First-principles data

formula & system & method & remark & result \\
\hline
gaseous MoO2I2 & name: diiododioxomolybdenum & G0W0@ωB97X-D3(BJ)//ωB97X-D3(BJ) & not checked against measurements & binding energy of occupied level 13 (counted from the highest, with levels of like energy grouped) 21.6 eV; binding energy of occupied level 14 (counted from the highest, with levels of like energy grouped) 28.8 eV \\
gaseous AsH2(hmds) & name: (bis(trimethylsilyl)amino)arsine & G0W0@ωB97X-D3(BJ)//ωB97X-D3(BJ) & - & binding energy of occupied level 13 (counted from the highest, with levels of like energy grouped) 16.4 eV; binding energy of occupied level 14 (counted from the highest, with levels of like energy grouped) 19.6 eV \\
gaseous ZrF(NMe2) & name: (dimethylamido)fluorozirconium & G0W0@ωB97X-D3(BJ)//ωB97X-D3(BJ) & not checked against measurements; a ground state's spin is unsure & binding energy of occupied level 13 (counted from the highest, with levels of like energy grouped) 23.3 eV; binding energy of occupied level 14 (counted from the highest, with levels of like energy grouped) 27.4 eV; binding energy of occupied level 15 (counted from the highest, with levels of like energy grouped) 33.5 eV; binding energy of occupied level 16 (counted from the highest, with levels of like energy grouped) 35.8 eV; binding energy of occupied level 17 (counted from the highest, with levels of like energy grouped) 36.8 eV; binding energy of occupied level 18 (counted from the highest, with levels of like energy grouped) 37.1 eV \\
gaseous Ir(Me-amd)2 & name: bis(N,N'-dimethylacetamidinato)iridium & G0W0@ωB97X-D3(BJ)//ωB97X-D3(BJ) & not checked against measurements & binding energy of occupied level 13 (counted from the highest, with levels of like energy grouped) 10.2 eV; binding energy of occupied level 14 (counted from the highest, with levels of like energy grouped) 11.3 eV; binding energy of occupied level 15 (counted from the highest, with levels of like energy grouped) 11.4 eV; binding energy of occupied level 16 (counted from the highest, with levels of like energy grouped) 11.7 eV; binding energy of occupied level 17 (counted from the highest, with levels of like energy grouped) 12.4 eV; binding energy of occupied level 18 (counted from the highest, with levels of like energy grouped) 13.4 eV \\